## ScCuSi (P6<sub>3</sub>/mmc), +0.8% biaxial strain in the (0001) plane
GGA-PBEsol results
average volume per atom: 16 A^3/atom

## YInBr<sub>6</sub> (C2)
DFT-LDA results
E<sub>form</sub>: -1.7 eV/atom

## SrCaLa<sub>4</sub>In<sub>2</sub>N<sub>2</sub> (I4/mmm)
rSCAN results
density of states within about 0.4 eV of the Fermi energy: 0.468 states/eV per atom

## MgBeZn<sub>2</sub>Te<sub>4</sub> (R3m), -1.6% biaxial strain in the (10-10) plane
GGA-PBEsol results
average volume per atom: 27 A^3/atom

## Sn3Si7 (I-4m2)
LAK results
density of states within about 0.2 eV of the Fermi energy: 0.082 states/eV per atom

## CsCuS (Cmcm)
GGA-PBEsol results
E<sub>form</sub>: -0.7 eV/atom

## CsLiSnBr<sub>5</sub>Cl (P1)
HSE06 hybrid DFT results
E<sub>form</sub>: -1.3 eV/atom

## Ni<sub>3</sub>Sn (P6<sub>3</sub>/mmc), -1.6% biaxial strain in the (10-10) plane
vdW-DF-cx results
density of states within about 0.2 eV of the Fermi energy: 0.577 states/eV per atom